HCOOH(ads) → HCOO(ads) + H(ads) on the Mo(111) surface by rev-vdW-DF2 (remark: this method missed its lab check) -> activation barrier from the adsorbed reactant 0.50 eV, energy of the transition state relative to the gas-phase reactant -1.22 eV
the reaction CH3CH2CH3* → CH3CHCH3* + H* on Al-terminated γ-TiAl(110) by RPBE//rev-vdW-DF2 (remark: the reactant is unbound in this method, so this means little) -> activation barrier from the adsorbed reactant 1.84 eV
the reaction Ni(Cp)* → Ni(cyclo[CCHCHCHCH])* + H* on Al/Ni-terminated NiAl(110) by r2SCAN+rVV10//rev-vdW-DF2 (remark: the same calculation in rev-vdW-DF2 missed its lab check) -> activation barrier from the adsorbed reactant 1.90 eV
reaction EtCpH* → (EtCp)* + H* on Si-terminated NiSi2(111), EtCpH: 1-ethylcyclopentadiene by optB88-vdW//rev-vdW-DF2 (remark: the same calculation in rev-vdW-DF2 missed its lab check) -> activation barrier from the adsorbed reactant 1.08 eV, energy of the transition state relative to the gas-phase reactant -0.43 eV
reaction SiN(C(CH3)(NCH3))(CH3)* → Me-amd* + Si* on Si-terminated CoSi2(111), Me-amd: N,N'-dimethylacetamidinate by rev-vdW-DF2 (remark: this method missed its lab check) -> activation barrier from the adsorbed reactant 1.69 eV
elementary step CH₃C* → CH₃* + C* on NiSi(111) with mixed Ni/Si termination by RPBE//rev-vdW-DF2 -> activation barrier from the adsorbed reactant 2.19 eV
CF₃(ads) → CF₂(ads) + F(ads) on the W(110) surface by RPBE//rev-vdW-DF2 (remark: further bonds break past the saddle; the top lies below the separated reactants or products) -> activation barrier from the adsorbed reactant -0.02 eV
the reaction CH3NCHC* → CH2NCHC* + H* on Co/Si-terminated CoSi(100) by rev-vdW-DF2 (remark: this method missed its lab check) -> activation barrier from the adsorbed reactant 1.33 eV